Computed values

| crystal | space group | functional | result |
|---|---|---|---|
| YSeF | Cmcm, #63 | r2SCAN | bulk modulus K 59 GPa |
| VAm2O4 | I4/mmm, #139 | r2SCAN+U | N(E_F) including spin-orbit coupling 1.31 per eV per atom |
| RhTa3 | Pm-3n, #223 | r2SCAN | absorption cross section per particle volume (C_abs/V) for a small sphere immersed in water, 400 to 700 nm 9.1 μm²/μm³; absorption cross section per particle volume (C_abs/V) for a small sphere immersed in water, 700 to 1350 nm 3.0 μm²/μm³ |
| Y6GeP2Se3 | C2/m, #12 | r2SCAN | interband contribution to ε_2 at 0.5 eV 3.7; interband contribution to ε_2 at 0.75 eV 1.2; interband contribution to ε_2 at 1 eV 1.5; interband contribution to ε_2 at 1.25 eV 2.5; interband contribution to ε_2 at 1.5 eV 3.3; interband contribution to ε_2 at 2 eV 6.0 |